Simulation summary

Calculations on orthorhombic BaScO$_2$I (#63) with SevenNet-l3i5+D3(BJ) (machine-learned potential) yield an E$_{form}$ of -2.84 eV atom⁻¹.
Calculations on a 2D slab of orthorhombic W$_2$Se$_3$Te (#31) (1 layer) with PET-OMAD-S (machine-learned potential) (remark: doubtful: it includes the strain energy of another functional's geometry) yield an E$_{form}$ of -0.43 eV atom⁻¹.
Calculations on trigonal PtSeTe (#156) with optB88-vdW (remark: doubtful: it includes the strain energy of another functional's geometry) yield an E$_{form}$ of -0.27 eV atom⁻¹.
Calculations on tetragonal W$_2$B (#140) with PW91 (remark: doubtful: it includes the strain energy of another functional's geometry) yield an E$_{form}$ of -0.25 eV atom⁻¹. Measurements on W2B (I4/mcm) find a formation enthalpy of -66.9 kJ/mol (tetragonal, 298 K).
Calculations on SiGe3O8 (C2) with revPBE (remark: doubtful: it includes the strain energy of another functional's geometry) yield an E$_{form}$ of -1.55 eV atom⁻¹.
With PBE+D3(BJ), we obtain for monoclinic VSnS$_4$ (#10) an E$_{form}$ of -0.64 eV atom⁻¹.
With PET-OMAD-S (machine-learned potential), we obtain for V2WGe6 (C222) an E$_{form}$ of -0.18 eV atom⁻¹.
With MACE-MPA-0+D3(BJ) (machine-learned potential), we obtain for rhombohedral MgZnTe$_2$ (#160) an E$_{form}$ of -0.58 eV atom⁻¹.
Calculations on hexagonal ScAuGa (#186) with PBE yield an E$_{form}$ of -0.73 eV atom⁻¹.
Calculations on monoclinic YAl$_3$P$_3$N (#8) with PBE yield an E$_{form}$ of -0.87 eV atom⁻¹.
Calculations on In4Sb3As (P-43m) with LDA yield an E$_{form}$ of -0.12 eV atom⁻¹.
Calculations on orthorhombic Hf$_3$CoRu$_2$B$_3$ (#38) with SevenNet-0 (machine-learned potential) yield an E$_{form}$ of -0.72 eV atom⁻¹.
Calculations on orthorhombic CoAgSiGe (#26) with PBE (remark: doubtful: it includes the strain energy of another functional's geometry) yield an E$_{form}$ of -0.05 eV atom⁻¹.
With PBE, we obtain for AlIn3P2AsSb (Pmm2) an E$_{form}$ of -0.23 eV atom⁻¹.
With r2SCAN, we obtain for monoclinic In$_2$Ga$_2$PAs$_3$ (#5) (remark: doubtful: it includes the strain energy of another functional's geometry) an E$_{form}$ of -0.41 eV atom⁻¹.
Calculations on orthorhombic TiVO$_4$ (#65) with PBEsol (remark: doubtful: it includes the strain energy of another functional's geometry) yield an E$_{form}$ of -2.86 eV atom⁻¹.
Calculations on a 2D slab of 4H-SnS$_2$ (1 layer) with LDA (remark: doubtful: it includes the strain energy of another functional's geometry) yield an E$_{form}$ of -0.44 eV atom⁻¹.
Calculations on tetragonal Cs$_2$FI (#127) with vdW-DF-C09 yield an E$_{form}$ of -2.44 eV atom⁻¹.
With SevenNet-l3i5+D3(BJ) (machine-learned potential), we obtain for a 2D slab of rhombohedral BiSbSe$_2$Te (#166) (1 layer) an E$_{form}$ of -0.19 eV atom⁻¹.
Calculations on orthorhombic PdPtSn$_8$ (#21) with PBEsol yield an E$_{form}$ of -0.32 eV atom⁻¹.
Calculations on orthorhombic CaGaSi$_3$ (#42) with PBE yield an E$_{form}$ of -0.12 eV atom⁻¹.
Calculations on rhombohedral Pb$_2$STe (#166) with LDA (remark: doubtful: it includes the strain energy of another functional's geometry) yield an E$_{form}$ of -0.52 eV atom⁻¹.
Calculations on monoclinic NbMoS$_4$ (#8) with revPBE (remark: doubtful: it includes the strain energy of another functional's geometry) yield an E$_{form}$ of -0.84 eV atom⁻¹.
With PET-MAD-S 1.6 (machine-learned potential), we obtain for tetragonal NbP (#109) an E$_{form}$ of -1.11 eV atom⁻¹.
With PBE, we obtain for monoclinic WMoIn$_2$As$_2$ (#12) (remark: doubtful: it includes the strain energy of another functional's geometry) an E$_{form}$ of 0.31 eV atom⁻¹.
With PBEsol, we obtain for LiInO2 (I41/amd) an E$_{form}$ of -1.78 eV atom⁻¹.
Calculations on rhombohedral Ga$_3$Al$_2$P$_4$As (#160) with PBE yield an E$_{form}$ of -0.49 eV atom⁻¹.
Calculations on cubic In$_4$SeS$_3$ (#221) with r2SCAN yield an E$_{form}$ of -0.54 eV atom⁻¹.
Calculations on CsRb3H4 (Pm-3m) with r2SCAN yield an E$_{form}$ of -0.25 eV atom⁻¹.
With PET-OMat-S (machine-learned potential), we obtain for orthorhombic YSc$_2$N$_3$ (#71) an E$_{form}$ of -1.86 eV atom⁻¹.
With r2SCAN, we obtain for rhombohedral VCrF$_6$ (#148) an E$_{form}$ of -3.18 eV atom⁻¹.
Calculations on triclinic Mg$_3$ZnCd$_6$In$_6$ (#1) with PET-OMat-S (machine-learned potential) yield an E$_{form}$ of -0.01 eV atom⁻¹.